Calculated properties

Q: What does LDA on r2SCAN+rVV10 geometries give for a vacuum-separated HfO2 (111) slab containing 5 cation planes and constructed from the nonpolar orthorhombic structure (space group Pbcn) (indexed with a = 4.9 Å, b = 5.7 Å, c = 5.2 Å, coverage of 2 H2O per 48 Å² on each surface) (remark: not checked against measurements; it may have no barrier to the lower form; only metastable)?
A: The relative energy ΔE taking the bulk m-phase (P21/c) and isolated H2O at 0 K as zero is 208.5 meV per cation.

Task: estimate the HSE06 result for an O vacancy with added NH near the interface of amorphous Al2O3 on ZnO(11-20) (in the amorphous Al2O3, 0.5 Å away from interface 1) (remark: one site in one model; its depth differs with its charge).
Answer: total spin magnetization in charge state +2 0.00 μ_B

Task: estimate the r2SCAN on HSE06 geometries result for Al on B's site next to Be on B's site in h-BN (P63/mmc) (at the measured lattice, charge +1, spin 1, about C1 symmetry, nucleus: B with 3 N at 1.42 to 1.44 Å, 3.18 Å from the atom with the most spin).
Answer: e²qQ/h for ¹¹B 3.83 MHz and net unpaired spin inside the atomic Voronoi polyhedron -0.015 electrons

Q: What does DD-r2SCAN + one-dimensional multiphonon theory with HSE06 coupling give for substitutional P on the O site in rutile stannic oxide (P4_2/mnm, tetragonal) (N↑ − N↓ equivalent to 1 μB at q = +4 and 0 μB at q = +3) (remark: it has rearranged away from the named sites; one charge is never the lowest (negative U); the same atoms are lower as another defect; an unsure charge correction; from an extrapolated curve; near or past the s-wave limit, so it only shows fast capture; such values missed their lab check badly, and real capture can be far faster)?
A: The direct multiphonon-emission cross section for conduction-band electron capture at room temperature, q = +4 is 1.6e-12 cm².

Q: What does ωB97X-D3(BJ) give for the gas-phase protolysis Ta(N(CH3)2)5 + CH3CH(CH3)OH → Ta(CH3CH(CH3)O)(N(CH3)2)4 + HN(CH3)2?
A: The length of the newly formed Ta–O bond in the first product is 1.95 Å, the Ta–O Mayer bond order in the first product (new bond) is 0.98, the first product's Hirshfeld charge on tantalum is 0.75 e, the H-N distance (new bond, second product) is 1.01 Å and the BO_Mayer(H–N) of the new bond in product 2 is 0.98.

Task: estimate the LAK on r2SCAN geometries result for a Ga atom (bonded to 4 O at 1.83 to 1.89 Å) in amorphous Ga-Zn mixed oxide with a molar Ga-to-Zn ratio of 5:1 (quenched sample no. 5, free of defects) (remark: such values missed their lab check; a learned potential made the glass).
Answer: quadrupole interaction constant C_Q of the ⁷¹Ga nucleus 10.0 MHz

Task: estimate the PBEsol result for V randomly substituted for Mo in Mo (molybdenum) (Im-3m, cubic) (c = 6.0/100 per lattice site).
Answer: minimum V–V nearest-neighbor distance 2.68 Å, d_min(V–Mo) 2.65 Å and minimum Mo–Mo nearest-neighbor distance 2.65 Å

Task: estimate the r2SCAN+rVV10 result for a surface Ti atom (bonded to 2 H and 9 Ti, and to C of the adsorbate; 0.2 Å above the adsorbate-free surface's top heavy atom; one of 2 alike) beside reacted SiMe3(NHSiMe3) (split into C6H12NSi2 (on Ti) and 7 × H (on Ti)) on clean Ti(0001) surface (θ = 0.84 nm⁻²) (remark: other products may be lower).
Answer: shortest Ti-H bond distance 1.98 Å, distance from Ti to its farthest bonded H neighbor 2.00 Å, smallest bond length d(Ti–Ti) 2.78 Å, longest Ti-Ti bond distance 3.05 Å and distance from surface Ti to the bonded C atom of the adsorbate 2.14 Å

Task: estimate the HSE06 band edges on the r2SCAN+rVV10 line-up result for a zero-bias MIM junction of FE Hf0.5Zr0.5O2(111) (Pca2_1) with Ru(0001) on both sides (6 cation planes thick, ordered alloy, hcp Ru strained to fit the film, single domain, polarization counted from cubic fluorite, with Ga in place of all the outermost cations and 1/2 O removed for each outermost cation at its top interface, polarized away from the top interface) (remark: this method missed its lab check).
Answer: φBn at the interface where P points from the electrode into the film 2.64 eV, conduction-band offset from the electrode Fermi level (P toward the interface) 2.45 eV, Φp (P pointing away from the interface) 3.04 eV and Φp (P pointing toward the interface) 3.22 eV

Task: estimate the result of a mean-field microkinetic model on rev-vdW-DF2 (worse than guessing on published processes) for thermal ALD of NiSi on Ni/Si-terminated NiSi(111) from Ni(dmap)2, then SiH3Cl (doses: 10 Pa for 2 s then 100 Pa for 10 s, with 5 s purges, dmap: 1-dimethylamino-2-propoxide) (remark: this model missed its lab check; the precursor already loosens a ligand as it lands; the model has no sink for the precursor's carbon, so any that stays limits growth; saturation is unsure, as dense layers rebuild the surface; no growth of NiSi, with solid SiO2 favoured; that may be false, as this functional puts deposition too far uphill; not yet steady).
Answer: net Ni GPC at 300 °C 0.018 atoms/nm² and net Si GPC at 300 °C 0.054 atoms/nm²

Q: What does r2SCAN+rVV10 give for the band of the skeletal bend at N bonded to two C and Si (mixed with the rock of CH3 bonded to C; one mode per cell) at the reacting site after the step O-SiMe3* + SiH2(NEt2)2 → O-SiH2(NEt2)* + SiMe3(NEt2) (earlier: SiMe3(NMe2) binds at O-H and loses NMe2 as HNMe2) on Q³ α-cristobalite SiO2(101) surface (4.9 SiOH nm⁻²) (1.6 nm² surface cell) (remark: such values missed their lab check in r2SCAN+rVV10; the product may have lower forms; less sure, as it couples to atoms that were held)?
A: The band position (harmonic approximation) is 500 cm⁻¹ and the harmonic wavenumber after deuteration (H → D) is 432 cm⁻¹.

Q: What does r2SCAN give for substitutional F on the As site in GaAs (gallium(III) arsenide) (N↑ − N↓ equivalent to 1 μB at q = +1 and 0 μB at q = 0) (remark: one charge is never the lowest (negative U); it has rearranged away from the named sites)?
A: The configuration coordinate displacement ΔQ for the +1/0 transition is 10.11 amu^½ Å and the largest atom displacement on changing charge state, +1/0 is 0.86 Å.

Task: estimate the HSE06 result for a defect pair of a vacant N site and substitutional P on the Si site in β-silicon nitride (at the N site with 3 Si neighbors (average distance 1.74 Å), spin moment 1 μB in the +1 charge state and 0 μB in the 0 charge state) (remark: one charge is never the lowest (negative U); such energies were too low in their lab check).
Answer: vertical emission energy for radiative electron capture at charge state +1 3.31 eV, vertical photoionization energy for electron emission from charge state 0 5.15 eV, vertical emission energy for radiative capture of a hole by the defect in charge state 0 0.62 eV and vertical optical transition energy for hole ionization at q = +1 2.46 eV

Task: estimate the LAK on r2SCAN geometries result for an O atom (bonded to 3 In and 1 Ga at 1.89 to 2.33 Å) in amorphous In-Ga mixed oxide with a molar In-to-Ga ratio of 1:5 (quenched sample no. 7, free of defects) (remark: such values missed their lab check; a learned potential made the glass).
Answer: oxygen-17 quadrupolar coupling C_Q -2.13 MHz

Task: estimate the r2SCAN-D4//ωB97X-D3(BJ) result for the gas-phase dissociative ionization e⁻ + CoH(iPr-amd) → CoH⁺ + iPr-amd + 2 e⁻ (iPr-amd: N,N'-diisopropylacetamidinato) (remark: not checked against measurements).
Answer: thermodynamic threshold energy at 0 K 11.65 eV

Q: What does rev-vdW-DF2 give for RhF6* → RhF5* + F* on Rh(111) already carrying 9.9 × 10¹⁴ Si adatoms/cm² (supercell area of 1.01 nm²) (remark: this method missed its lab check on clean surfaces' barriers; an adsorbed state may be short-lived; it may split as it lands; further bonds break past the saddle)?
A: The forward barrier Ea,fwd, referenced to the adsorbed reactant is 0.04 eV.

Q: What does PW6B95-D3(BJ)//ωB97X-D3(BJ) give for the gas-phase abstraction Nb((CH3)3CN)(N(CH3)2)3 + OH → Nb(CH3C(CH2)(CH3)N)(N(CH3)2)3 + H2O (remark: the same calculation in ωB97M-V missed its lab check on transition metals' reaction enthalpies)?
A: The 298 K reaction enthalpy is -56.3 kJ/mol.

Q: What does ωB97M-V/C-PCM//B3LYP-D4 give for the aqueous cleavage of the Ge-Si bond of GeH2(OH)-SiH3 (a cluster model of SiGe) by acid hydrolysis with H3O⁺ (3 further explicit waters, etchant at 1 mol/L, direct path with no adduct) (remark: this method missed its lab check; probably too high, as the hydronium must stay beside the bond)?
A: The Gibbs free energy of the reactant complex relative to the separated reactants at 25 °C is 19.4 kJ/mol, the Gibbs energy at 25 °C of the activated complex (formation of Ge–O, rupture of Ge–Si, 4 hydrogen transfers) taking the separated reactants as zero is 213.0 kJ/mol and the relative Gibbs energy of the post-reaction complex (25 °C, separated reactants as zero) is 12.7 kJ/mol.

Q: What does r2SCAN give for an O atom (bonded to 1 Ga and 2 Zn; 3.29 Å from the defect) at an O vacancy holding one H (charge +1; as H on metal; the missing O was bonded to 4 Zn; nearest metals Zn at 2.0 Å, Zn at 2.0 Å, Zn at 2.9 Å, Zn at 2.9 Å and Zn at 3.3 Å) in amorphous In-Ga-Zn oxide (In:Ga:Zn = 1:3:6) (remark: not checked against measurements; a learned potential made the glass; without the cell's charged background, about 0.2 eV higher per unit of positive charge; with the core hole its sign may differ)?
A: The initial-state O 1s core-level shift (CLS) from the mean O binding energy in the defect-free film is -0.35 eV and the initial-state O 1s core-level shift (CLS) from the same atom's binding energy in the pristine structure is -0.10 eV.

Task: estimate the RPBE//r2SCAN+rVV10 result for the reaction Sc* + 3 F* + CH3SH(g) → Sc vacancy + ScF2(SCH3)(g) + HF(g) at a top Sc atom (originally bonded to 5 F) on ScF3(100) at its fivefold site (1.62 nm² supercell) (remark: r2SCAN+rVV10 missed its lab check on which materials etch; includes a rearrangement of the surface; the vacancy's form may be peculiar to r2SCAN+rVV10).
Answer: total reaction energy per atom removed 5.56 eV

Task: estimate the PBE0-D3(BJ)/SMD//B3LYP-D4 result for the aqueous cleavage of the Si-C bond of Si(OH)2F-CH2SiH3 (a cluster model of SiC or SiCO) by water (helped by NH3) (3 added explicit waters, c(etchant) = 1 mol/L, along the associative path) (remark: this method missed its lab check).
Answer: Gibbs free energy of the reactant complex relative to the separated reactants at 25 °C 6.3 kJ/mol, free energy of TS1 (Si–O formation with H transfer) relative to the isolated reactants at 25 °C 46.6 kJ/mol, ΔG of the adduct intermediate with respect to the separate reactants at 25 °C 28.7 kJ/mol, ΔG of TS2 vs. separated reactants (Si–C cleavage + H transfer, 25 °C) 121.4 kJ/mol and relative Gibbs energy of the post-reaction complex (25 °C, separated reactants as zero) -70.0 kJ/mol

Q: What does r2SCAN+rVV10 give for Sc-substituted Pbca ZrO2 (antipolar orthorhombic), Sc/(all cations) = 12.5%, compensating O vacancy site fraction = 3.12% (coherent with the (111) plane of the polar phase at 0% biaxial strain, in its own most stable orientation, one SQS supercell (Zr28Sc4O62)) (remark: not checked against measurements; the polar phase is strongly distorted)?
A: The ΔE relative to the polar Pca2_1 film is -4.2 meV per formula unit.

Task: estimate the LAK on r2SCAN geometries result for an O atom (bonded to 2 In and 1 Ga; 3.96 Å from the defect) at an O vacancy with one H 2.9 Å away (charge -1; as H on metal; the missing O was bonded to 2 In, 1 Ga and 1 Zn; the metals nearest to the vacant site are In at 1.4 Å, Ga at 1.7 Å, In at 2.5 Å, Zn at 2.5 Å and In at 3.6 Å) in amorphous InGaZnO_x (In/Ga/Zn molar ratio 3/1/1) (remark: such values missed their lab check; a learned potential made the glass; metals trap two of the electrons, and in HSE06 such forms are almost never as stable as charge +1).
Answer: oxygen-17 quadrupolar coupling C_Q 4.82 MHz

Task: estimate the transition-state theory on HSE06-D3(BJ)//r2SCAN+rVV10 with a CCSD(T) cluster correction result for the etch step (*Ge)(*Si)GeCl2 + Cl(g) → (*Si)GeCl3 + *Ge• (Cl• breaking the Ge-Ge back bond; once the site has reacted with 1 Cl2) on (100)-(2×1) Si0.5Ge0.5 with one Cl on each dimer atom (at a site where one Ge atom starts bonded to Cl at 2.18, Cl at 2.27, Si at 2.44, Ge at 2.53 Å, 1.22 nm² cell) (remark: this method missed its lab check on barriers; includes the strain of a crowded layer; one random arrangement of the alloy; semilocal DFT tends to lower or remove radicals' barriers; the saddle may be that of another motion; without the halogen atom's spin-orbit coupling).
Answer: log10 of the reaction rate per free site (s⁻¹) from the gas at 1 Torr and 25 °C 4.9, log10 of the reaction rate per free site (s⁻¹) from the gas at 1 Torr and 250 °C 4.6 and log10 of the reaction rate per free site (s⁻¹) from the gas at 1 Torr and 600 °C 4.4

Q: What does HISS give for substitutional Au on the Zr site in monoclinic zirconium oxide (P2_1/c, monoclinic) (N↑ − N↓ equivalent to 1 μB at q = +2 and 0 μB at q = +1, higher-lying local minimum at q = +1) (remark: the host also self-traps holes; such values missed their lab check)?
A: The vertical optical transition energy for hole ionization at q = +2 is 2.22 eV.

Task: estimate the r2SCAN+rVV10 result for the reaction Si-C + CH3OH → Si-OCH3 + H-C of one molecule with one Si-C bond in non-crystalline SiBCN with 8 atom % H (represented by Si28B24N54C8H10) (at one 1.93 Å Si–C linkage selected for a low-energy saddle point, target Si bonded to 3 N and 1 C, leaving C to 2 B and 2 Si, with Si–C–X angles of 95°, 112° and 129°) (remark: the glass is a bond-switching model; this glass's gap and easiest reactions may be those of defects).
Answer: computed zone-centre energy gap of the cell prior to the molecule's arrival 2.74 eV, computed supercell band gap at Γ with the unreacted molecule nearby 2.71 eV, computed band gap Eg at Γ for the transition structure 2.70 eV and computed supercell band gap at Γ in the product state 2.81 eV

Task: estimate the PBEsol on HSE06 geometries result for substitutional Zn on the La site in A-lanthanum(III) oxide (+2 charge state, S = 3/2, near-C3v symmetry) (remark: a lower, rearranged state exists; the ground state is unsure).
Answer: summed spin population Σρ(La) -0.02 electrons, summed spin population Σρ(O) 3.03 electrons and summed spin population Σρ(Zn) -0.01 electrons

Task: estimate the rev-vdW-DF2 result for SiHCl3* → SiHCl2* + Cl* on Si-terminated Mo3Si(110) with 8.9 Si/nm² preadsorbed (supercell area of 1.35 nm²) (remark: this method missed its lab check on clean surfaces' barriers).
Answer: forward barrier Ea,fwd, referenced to the adsorbed reactant 0.69 eV, reverse barrier height, Eb,rev, from products at infinite separation on the surface 1.52 eV and energy of the activated complex relative to the reactant in the gas phase 0.22 eV

Task: estimate the r2SCAN result for a Zn atom (bonded to 5 O; 3.30 Å from the defect) at an O vacancy (charge 0; the missing O was bonded to 2 Ga and 1 Zn; nearest metals Zn at 1.5 Å, Ga at 1.8 Å, Ga at 2.1 Å, Zn at 3.1 Å and Zn at 3.3 Å) in amorphous InGaZnO_x (In/Ga/Zn molar ratio 1/1/2) (remark: such values missed their lab check; a learned potential made the glass; includes a lasting rearrangement of the glass).
Answer: ⁶⁷Zn quadrupole coupling C_Q (eQV_zz/h) 27.2 MHz and EFG asymmetry parameter η 0.57

Q: What does PW6B95-D3(BJ)//ωB97X-D3(BJ) give for the vapor-phase conversion of SnCl2 and AlI3 into SnClI and AlClI2 by exchange of ligands (remark: not checked against measurements)?
A: The 298 K reaction enthalpy is -23.6 kJ/mol.

Q: What does r2SCAN with semicore states give for an In atom (bonded to 6 O at 2.05 to 2.27 Å) in amorphous In-Zn mixed oxide with a molar In-to-Zn ratio of 1:2 (quenched sample no. 6, free of defects) (remark: such values missed their lab check, which had only other elements; a learned potential made the glass)?
A: The nuclear quadrupole interaction constant C_Q(¹¹⁵In) is 174 MHz.

Task: estimate the optB88-vdW//rev-vdW-DF2 result for Al(N(CH3)2)2(Me-amd) adsorbed on Al-terminated NiAl(100) (Me-amd: N,N'-dimethylacetamidinate) (remark: the same calculation in rev-vdW-DF2 missed its lab check).
Answer: adsorption energy E_ads (negative = bound) -4.16 eV and ΔE_form (ref. Al(s), CH4(g), NH3(g), H2(g)) 2.14 eV